| compound | space group | system | theory | remark | result |
|---|---|---|---|---|---|
| bulk GaAs (F-43m) in which 3.7% of the gallium sites are occupied by zinc (impurity density 8.1×10²⁰ cm⁻³) | - | periodic dopants in charge state q = 0, undoped lattice parameters from r2SCAN, w/o SOC | HSE06 on r2SCAN geometries | not checked against measurements | number of free holes contributed by each dopant atom 1; calculated E_g (undoped host) 1.318 eV |
| TS of the addition channel leading to W(SiH3)(OH)Cl4 in the gas-phase reaction of WOCl4 with SiH4 | - | via the spin-singlet route | ωB97X-D3(BJ) | - | breaking H–Si bond length 1.89 angstrom; bond order (Mayer) of the H–Si bond undergoing cleavage 0.28; r(W–Si) for the bond being formed 2.72 angstrom; Mayer bond index for the forming W-Si bond 0.66; r(H–O) for the bond being formed 1.26 angstrom; Mayer bond index for the forming H-O bond 0.40 |
| gas-phase dissociation TiCp2Me⁻ → TiCpMe + Cp⁻ | - | - | ωB97M-V//ωB97X-D3(BJ) | not checked against measurements | energy of dissociation at 0 K 2.49 eV |
| amorphous oxide with a metal composition of In:Ga:Zn = 4:2:3 | - | O atom (bonded to 3 In and 1 Zn; 2.89 Å from the defect) at an O vacancy holding one H (charge +1; as H on metal; the missing O was bonded to 1 In, 1 Ga and 1 Zn; nearest metals Ga at 1.8 Å, In at 2.1 Å, Zn at 2.4 Å, In at 3.2 Å and Zn at 3.3 Å) | r2SCAN meta-GGA | such values missed their lab check; a learned potential made the glass | oxygen-17 quadrupolar coupling C_Q -1.33 MHz; η_Q 0.83 |
| bare Mo(110) slab | - | reaction IiPr → C9H15N2* + H* (by C-H scission; IiPr = 1,3-diisopropylimidazol-2-ylidene), A = 1.12 nm² per cell | r2SCAN+rVV10 | not checked against measurements | adsorbed-product state energy with respect to the isolated reactants (with annealing of the surface) -4.29 eV |
| gas-phase reaction AsCl3 + HF → AsFCl2 + HCl | - | - | transition-state theory on ωB97M-V//PBE0-D3(BJ) | not checked against measurements; the barrier from the reactants' complex may be much higher | log10 k_eff (s⁻¹) per molecule at 100 Pa co-reactant pressure and 200 °C -8.0; log10 k_eff (s⁻¹) per molecule at 100 Pa co-reactant pressure and 300 °C -6.0; log10 k_eff (s⁻¹) per molecule at 100 Pa co-reactant pressure and 400 °C -4.6 |
| gas-phase dissociative electron attachment e⁻ + GaMe2(CH2SiMe3) → GaMe(CH2SiMe3)⁻ + CH3 | - | - | B2GP-PLYP-D3(BJ)//ωB97X-D3(BJ) | not checked against measurements | thermodynamic threshold energy at 0 K 2.06 eV |
| freestanding Hf0.5Zr0.5O2 membrane with (111) faces and 5 cation layers, derived from the polar oIII polymorph (Pca2_1) | - | polar axis: c, cation order: alternating Hf/Zr planes, added O (as peroxide): 1 per face per 45 Å² cell | r2SCAN+rVV10 | not checked against measurements | effective coordination number in cation layer 1, counted from the positively polarized surface 6.2; effective coordination number in cation layer 2, counted from the positively polarized surface 6.6; effective coordination number in cation layer 3, counted from the positively polarized surface 6.6; effective coordination number in cation layer 4, counted from the positively polarized surface 6.6; effective coordination number in cation layer 5, counted from the positively polarized surface 6.1 |
| C2H4 adsorbed on bare monoclinic HfO2(-111) | - | coverage 0.76 per nm², intact | r2SCAN+rVV10 | - | Q_Bader(adsorbate), net 0.04 e; adsorbate-induced shift of the vacuum level -0.26 eV |
| Si(111):H with one H per top Si | - | etch step (*Si)3SiCl + HCl(g) → (*Si)2SiCl2 + *SiH (HCl breaking the Si-Si back bond), surface area of 1.15 nm² per cell | transition-state theory on ωB97M-V//r2SCAN+rVV10 | r2SCAN+rVV10 missed its lab check on barriers; a higher saddle may lie on the way; a lower path may exist; other bonds change too | log10(rate/s⁻¹) per free site, from the gas at 1 Torr and 25 °C -31.0; log10(rate/s⁻¹) per free site, from the gas at 1 Torr and 250 °C -16.4; log10(rate/s⁻¹) per free site, from the gas at 1 Torr and 600 °C -8.5; log10 of the surface reaction rate constant in s⁻¹ at 25 °C, from the adsorbed state -24.5; log10 of the surface reaction rate constant in s⁻¹ at 250 °C, from the adsorbed state -8.9 |
| low-density non-crystalline InGaZnO4 (mass density 5.53 g/cm³) | - | O atom (of a hydroxyl; neighbours Zn at 1.94 Å (which has 4 O), Zn at 2.12 Å (4 O), In at 2.32 Å (5 O); H at 0.995 Å; 0.99 Å from the defect) at interstitial H (charge -1; as a hydroxyl; nearest metals Zn at 2.3 Å, Zn at 2.4 Å, Ga at 3.0 Å, In at 3.0 Å and Zn at 3.0 Å) | r2SCAN meta-GGA | such values missed their lab check; a learned potential made the glass; metals trap two of the electrons, and in HSE06 such forms are almost never as stable as charge +1; includes a lasting rearrangement of the glass; the sign means little, as η is near 1 | oxygen-17 quadrupolar coupling C_Q -4.64 MHz; η_Q 0.93 |
| zinc-blende Si0.5Ge0.5 | F-43m | (V_Si + B_Si) complex, an ordered alloy, charge -1, spin 1, about Cs symmetry, nucleus: Si with 4 Ge at 2.40 to 2.41 Å, 6.19 Å from the atom with the most spin, mean of 2 alike | r2SCAN on HSE06 geometries | the isotropic part lacks core polarization | isotropic hyperfine interaction with the ²⁹Si nucleus -6.68 MHz; axial component b of the ²⁹Si hyperfine tensor (A∥ = a + 2b) -1.17 MHz |